Computed values

Hf2PdNi3Al2 (P3m1) by DFT (LDA) → near-Fermi-level density of states (DOS, window half-width ≈ 0.2 eV) 0.612 states/eV per atom
PbO2, (010)-oriented slab, film thickness ~15 Å by BEEF-vdW → CBM depth below vacuum 7.4 eV
Zr4NbC5 (I4/mmm) by DFT (LDA) → formation energy from the elements -0.9 eV atom⁻¹
trigonal CdHgSeTe (P3m1), substitutional Cl impurity at the Se site (site 1 of 3), site fraction 1/9 by DFT-r2SCAN (remark: doubtful: the moment doesn't fit the electron count, so bands are partly filled on this k-mesh) → total magnetization of the cell 0.555 μ_B, highest spin magnetic moment among all atomic sites 0.045 μ_B
monoclinic Ba5As2 (C2/c) by DFT-HSE06 → near-Fermi-level density of states (DOS, window half-width ≈ 0.4 eV) 0.709 states/eV per atom
monoclinic Sn2Si5C(010) surface (Cm), 7.7 Å thick layer by DFT-r2SCAN → work function Φ 4.8 eV
chalcopyrite CuGaS2, substitutional Zn impurity at the Ga site, site fraction 1/8 by mBEEF (remark: doubtful: it includes the strain energy of another functional's geometry) → energy of substitution 0.4 eV
monoclinic La3ScNi8 (Cm), neutral vacant La site (next to 1 La, 12 Ni and 3 Sc), 36 atoms per supercell, pure elements as reference by DFT-HSE06 (remark: doubtful: it includes the strain energy of another functional's geometry) → defect formation energy -1.2 eV
monoclinic PdTe5 (P2/m) by DFT-HSE06 → near-Fermi-level density of states (DOS, window half-width ≈ 0.4 eV) 0.319 states/eV per atom
monoclinic Ni2AlP (P21/c) by MACE-MPA-0 (machine-learned potential) → min. optical phonon freq. at Γ (imag. as negative) 119.0 cm^-1
rhombohedral InAl3As2Sb2 (R3m), neutral Sb-on-In antisite, 32 atoms per supercell, pure elements as reference by AM05 (remark: doubtful: it includes the strain energy of another functional's geometry) → defect formation energy 1.7 eV
monoclinic LiSr2Fe2N3 (C2/c), neutral vacant N site (3-fold site), 32 atoms per supercell, pure elements as reference by vdW-DF (remark: doubtful: it includes the strain energy of another functional's geometry) → defect formation energy 3.2 eV
VCoGe (Pnma), (010) surface, 7.3 Å film by r2SCAN+rVV10 → work function Φ 4.8 eV
trigonal TeAsCl (P3m1) by PET-MAD-S 1.6+D3(BJ) (machine-learned potential) → VRH shear modulus G 17.77 GPa, Hill-averaged Young's modulus 43.95 GPa, elastic stiffness constant C11 69.71 GPa, elastic stiffness constant C12 17.47 GPa, elastic stiffness constant C13 14.80 GPa, elastic stiffness constant C33 33.22 GPa
cubic Ru2GeSi(110) surface (Fm-3m), 8.4 Å thick layer by r2SCAN+SOC → surface energy per unit area 1.5 J/m²
monoclinic RuFeTe4 (P2/m), neutral vacant Fe site, 24-atom supercell by r2SCAN+rVV10 → computed energy separation between the highest filled and lowest empty states 0.000 eV